Simulation summary

IrCa₂BaO₅ (Immm) by DFT-r2SCAN → closest Ir–O contact distance 1.90 Å, closest Ca–O contact distance 2.29 Å, closest Ba–O contact distance 2.89 Å
CdBa₂O₂Br₂ (C2/m) by r2SCAN+rVV10 → average Bader volume of Ba 26.2 Å^3, average Bader volume of Cd 19.0 Å^3, average Bader volume of O 16.2 Å^3, average Bader volume of Br 37.2 Å^3
Ag₂MnB₂O₆ (R-3) by r2SCAN+U → largest local spin moment inside an integration sphere 2.70 μB
Pd2Au3Bi2 (P-1) by DFT-r2SCAN → elastic stiffness C24 5.1 GPa, elastic stiffness C25 1.6 GPa, elastic stiffness C26 -5.0 GPa, elastic stiffness C34 10.2 GPa, elastic stiffness C35 1.7 GPa, elastic stiffness C36 -7.5 GPa
C₁₂H₁₀N₂O (Pc) by r2SCAN+rVV10 → formation enthalpy -0.09 eV per atom
VIn₃Na₃Cl₈ (R-3m) by r2SCAN+U+rVV10 → electron DOS effective mass 0.54 m0, effective density of states in the conduction band at room temperature 1e+19 per cm³, ΔE to next CB (same spin) 0.54 eV, energy distance to the bottom of the conduction band of opposite spin 0.01 eV, mh* 4.4 m0, m*_DOS,h 9.0 m0
In₂Ba₃As₄ (C2/c) by r2SCAN+rVV10 → VB1–VB2 splitting 0.24 eV
GaInMg (Amm2) by DFT-r2SCAN → average Bader volume of Mg 7.4 Å^3, average Bader volume of In 29.3 Å^3, average Bader volume of Ga 26.3 Å^3
KZn2PuCl8 (R-3) by r2SCAN+rVV10 → distance to the convex hull 63 meV/atom, cohesive energy per atom 3.43 eV per atom, ρ 3.64 g/cm³, heat of formation with spin-orbit effects included -1.877 eV per atom
Zn₇Cu₄Sr₃ (C2/m) by DFT-r2SCAN → imaginary part of the dielectric constant due to interband transitions at 0.5 eV 72, imaginary part of the dielectric constant due to interband transitions at 0.75 eV 34, imaginary part of the dielectric constant due to interband transitions at 1 eV 28, imaginary part of the dielectric constant due to interband transitions at 1.25 eV 21, imaginary part of the dielectric constant due to interband transitions at 1.5 eV 15, imaginary part of the dielectric constant due to interband transitions at 2 eV 11
TaNi4Pd (F-43m) by DFT-r2SCAN → imaginary part of the dielectric constant due to interband transitions at 3 eV 23, imaginary part of the dielectric constant due to interband transitions at 5 eV 8.6
ZrFePt2 (P4/mmm) by DFT-r2SCAN → magnetization M 0.52 μB per atom
Sn₃PdY (I4mm) by DFT-r2SCAN → volume 25.2 Å³ per atom
KAgS2O7 (P-1) by r2SCAN shifted to the HSE06 gap → direct absorption onset at α = 1 μm⁻¹ 5.82 eV, calculated onset–gap separation (E_onset − E_gap) 0.86 eV, direct absorption onset at α = 10 μm⁻¹ 7.89 eV, α_dir(589 nm) 0.00 per μm, ideal solar cell efficiency η (thickness L = 0.5 μm, direct absorption) 0.0 %
MnNdSbO (P4/nmm) by DFT-r2SCAN → n(Nd 5d) per atom summed over filled states 1.4, centroid of the occupied Nd 5d PDOS (E_VBM = 0) -4.26 eV, n(Mn 3d) per atom summed over filled states 5.5, centroid of the occupied Mn 3d PDOS (E_VBM = 0) -3.24 eV, n(Sb 5s) per atom summed over filled states 1.7, centroid of the occupied Sb 5s PDOS (E_VBM = 0) -9.48 eV
Lu2MnTiO6 (P21/c) by DFT-HSE06 → largest sphere-integrated Mn moment magnitude 4.16 μB